Al1 Ga2 In5 P3 Sb5 (space group Pm)
functional: r2SCAN+D4
remark: doubtful: it includes the strain energy of another functional's geometry
energy of mixing ΔE_mix (reference states: In5Ga3P3Sb5 and In5Al3P3Sb5, both in space group Pm): -1.900 meV/atom